First-principles data

RhF6(a) → RhF5(a) + F(a) on the Rh(111) surface with a preadsorbed aluminum density of 11.9 atoms/nm², 1.01 nm² cell / RPBE//rev-vdW-DF2 (remark: it may split as it lands; the search may have missed a lower arrangement of the layer; further bonds break past the saddle) / energy barrier for the surface reaction from the adsorbed initial state: 0.05 eV
reaction Ru(cymene)(chd)* → Ru(cyclo[C(CH(CH2)(CH3))CHCHC(CH3)CHCH])(chd)* + H* on Ru(10-15) precovered with 0.6 cymene per nm², 1.69 nm² cell, chd: 1,3-cyclohexadiene, cymene: p-cymene / r²SCAN+rVV10//rev-vdW-DF2 (remark: the same calculation in rev-vdW-DF2 missed its lab check on clean surfaces' barriers; an adsorbate's ring lies on the surface, and has nearly left its metal; it may split as it lands; the search may have missed a lower arrangement of the layer) / energy barrier for the surface reaction from the adsorbed initial state: 0.62 eV
Ir(cyclo[CH2CHCHCHCHCH])(ethylcyclopentadienyl)* → Ir(ethylcyclopentadienyl)* + cyclo[CH2CHCHCHCHCH]* on the Ir(100) surface / RPBE//rev-vdW-DF2 (remark: an adsorbate's ring lies on the surface, and has nearly left its metal) / energy barrier for the surface reaction from the adsorbed initial state: 0.98 eV
reaction HCOOH* → HCO* + OH* on Mo(110) precovered with 2.3 acac per nm², 1.75 nm² cell, acac: acetylacetonate / r²SCAN+rVV10//rev-vdW-DF2 (remark: the same calculation in rev-vdW-DF2 missed its lab check on clean surfaces' barriers; the layer has a lower arrangement that the search missed) / energy barrier for the surface reaction from the adsorbed initial state: 0.65 eV